We ran rev-vdW-DF2//r2SCAN+rVV10 on the etch step (*CH2)2(*O)SiF + HF(g) + H2O(g) → (*CH2)2SiF2 + *OH + H2O(g) (HF breaking the Si-O back bond, with H2O as the proton's relay; CH2 in place of two of the site's O neighbours) on α-cristobalite SiO$_2$(101) surface with 4.9 single silanols/nm² (A$_{cell}$ = 1.63 nm²) (remark: r2SCAN+rVV10 missed its lab check on barriers; a higher saddle may lie on the way; a lower path may exist; the saddle covers only a later part of the step) and found that its E$_{act}$ (adsorbed reactants → TS) is 2.31 eV and its barrier height relative to the separated reactants is 0.99 eV. We ran rev-vdW-DF2//r2SCAN+rVV10 on the reaction Si-N-H* + Ti(NMe2)4 → Si-N-Ti(NMe2)3* + HNMe2 (next cycle's ligand exchange; following N-H* + SiCl4 → N-SiCl3* + HCl and then N-SiCl3* + NH3 → N-SiCl2(NH2)* + HCl and then N-SiCl2(NH2)* + NH3 → N-SiCl(NH2)2* + HCl and then N-SiCl(NH2)2* + NH3 → N-Si(NH2)3* + HCl; the grafted Si is bonded to one NH of the surface) on β-Si$_3$N$_4$(0001) terminated with 6.0 NH$_2$ and 6.0 NH groups per nm² (A$_{cell}$ = 1.50 nm²) (remark: r2SCAN+rVV10 missed its lab check on barriers) and found that its E$_{act}$ (adsorbed reactants → TS) is 0.66 eV, its E$_{TS}$ relative to the separated reactants is 0.04 eV and its reverse activation barrier E$_a$,r with respect to the adsorbed products is 0.27 eV. We ran rev-vdW-DF2//r2SCAN+rVV10 on the reaction Si-H* + AlEt3 → Si-Et* + AlHEt2 (ligand's swap with surface hydrogen) on Si(100)-2×1 fully terminated by H–Si–Si–H dimers (A$_{cell}$ = 1.18 nm²) (remark: not checked against measurements) and found that its E$_{act}$ (adsorbed reactants → TS) is 0.88 eV, its E$_{TS}$ relative to the separated reactants is 0.18 eV, its reverse activation barrier E$_a$,r with respect to the adsorbed products is 0.86 eV and its effective activation barrier E$_{eff}$ (maximum height of any state above any preceding state, desorption included) is 0.88 eV. When the reaction SiF4(g) → SiF3* + F* (dissociative adsorption; SiF3 goes to the Ge rest atom and F to the Ge adatom) at an adatom and the nearest rest atom (bare Ge and bare Ge) on clean Ge(111)-2×2 with adatoms (1.66 nm² cell) is calculated with r2SCAN+rVV10 (remark: this method missed its lab check on barriers; a higher saddle may lie on the way), the barrier height referenced to the adsorbed state is 0.67 eV, the transition state energy with respect to the isolated reactants is 0.41 eV, the reverse reaction barrier is 0.46 eV and the overall energy barrier (largest rise from any state to a later one) is 0.67 eV.